Computed values

When shear displacement of 1/6[11-2] across the (111) slip plane in C (Fd-3m, cubic) (glide-set plane) is calculated with r2SCAN, the slip vector length is 1.453 Å. When shear displacement of 1/2[1-10] across the (110) slip plane in TaC (Fm-3m, cubic) (ε_xx = ε_yy = +2%, with x and y in the plane) is calculated with r2SCAN, the slip vector length is 3.218 Å. When slip by 1/3[-12-10] on (10-10) in CdSe (P63mc) (between atomic planes 1.25 Å apart, between its closer planes) is calculated with r2SCAN, the slip vector length is 4.340 Å. We ran r2SCAN on slip by 1/2[110] on (001) in TiN (Fm-3m) and found that its slip vector length is 2.993 Å. We ran r2SCAN on slip by 1/2[1-11] on (110) in CoAl (Pm-3m) (under 2% compressive biaxial strain in the plane) and found that its slip vector length is 2.396 Å. When shear displacement of 1/6[-1-12] across the (111) slip plane in NbC (Fm-3m, cubic) is calculated with r2SCAN, the slip vector length is 1.830 Å. When shear displacement of 1/2[1-11] across the (110) slip plane in Mo (Im-3m, cubic) is calculated with r2SCAN, the slip vector length is 2.729 Å. We ran r2SCAN on slip by 1/2[1-10] on (111) in BAs (F-43m) (in the shuffle set, under 2% compressive biaxial strain in the plane) and found that its slip vector length is 3.316 Å. We ran r2SCAN on slip by 1/2[1-10] on (111) in ZnTe (F-43m) (in the shuffle set, under 3% tensile strain along the plane's normal, counting the work against that constant stress) and found that its slip vector length is 4.324 Å. When slip by [001] on (010) in IrSi (Pnma) (between atomic planes 1.63 Å apart, axes b < a < c) is calculated with r2SCAN, the slip vector length is 6.265 Å. When shear displacement of 1/2[1-10] across the (110) slip plane in HfN (Fm-3m, cubic) (3% out-of-plane compression, with work against the resulting constant stress counted in the energy) is calculated with r2SCAN, the slip vector length is 3.200 Å. When shear displacement of 1/3[-12-10] across the (10-10) slip plane in Hf (P63/mmc, hexagonal) is calculated with r2SCAN, the slip vector length is 3.198 Å. When shear displacement of 1/2[1-11] across the (110) slip plane in MoSi2 (I4/mmm, tetragonal) (interplanar spacing 2.26 Å at the slip plane) is calculated with r2SCAN, the slip vector length is 4.518 Å. When slip by 1/6[11-2] on (111) in TiAl (P4/mmm) (under 3% compressive strain along the plane's normal, counting the work against that constant stress) is calculated with r2SCAN, the slip vector length is 1.647 Å. When slip by [010] on (101) in PtSi (Pnma) (between atomic planes 1.53 Å apart, axes b < a < c) is calculated with r2SCAN, the slip vector length is 3.610 Å. When slip along [001] on the (010) plane of NiGe (Pnma, orthorhombic) (slip between adjacent atomic layers 1.72 Å apart, cell setting with b < a < c) is calculated with r2SCAN, the slip vector length is 5.809 Å. We ran r2SCAN on shear displacement of 1/6[11-2] across the (111) slip plane in InP (F-43m, cubic) (glide set, electron-doped to 10×10²⁰ e⁻/cm³) and found that its slip vector length is 2.412 Å. We ran r2SCAN on slip by [001] on (110) in CuPd (Pm-3m) and found that its slip vector length is 2.980 Å. When shear displacement of 1/2[1-11] across the (121) slip plane in Al2Cu (I4/mcm, tetragonal) (interplanar spacing 1.17 Å at the slip plane) is calculated with r2SCAN, the slip vector length is 4.875 Å. We ran r2SCAN on slip by 1/3[-1-123] on (11-22) in GaAs (P63mc) (between atomic planes 1.28 Å apart) and found that its slip vector length is 7.705 Å. We ran r2SCAN on shear displacement of 1/2[110] across the (001) slip plane in Rh (Fm-3m, cubic) and found that its slip vector length is 2.688 Å. When slip by 1/2[1-10] on (111) in BN (F-43m) (in the shuffle set, with 2×10²⁰ free holes per cm³) is calculated with r2SCAN, the slip vector length is 2.552 Å. When slip by 1/2[1-10] on (111) in Au (Fm-3m) is calculated with r2SCAN, the slip vector length is 2.916 Å. We ran r2SCAN on slip along [001] on the (010) plane of GeO2 (P42/mnm, tetragonal) (interplanar spacing 0.49 Å at the slip plane) and found that its slip vector length is 2.870 Å. We ran r2SCAN on slip along [100] on the (011) plane of WSi2 (I4/mmm, tetragonal) (glide-plane interlayer distance 0.96 Å, compressed 3% perpendicular to the slip plane, enthalpy at that constant normal stress) and found that its slip vector length is 3.211 Å. We ran r2SCAN on shear displacement of 1/6[11-2] across the (111) slip plane in InSb (F-43m, cubic) (glide set, 3% compressive strain normal to the slip plane, including the work done against the constant normal stress) and found that its slip vector length is 2.676 Å. When shear displacement of 1/2[1-10] across the (111) slip plane in CoSi2 (Fm-3m, cubic) (glide-plane interlayer distance 1.54 Å, compressed 3% perpendicular to the slip plane, enthalpy at that constant normal stress) is calculated with r2SCAN, the slip vector length is 3.759 Å.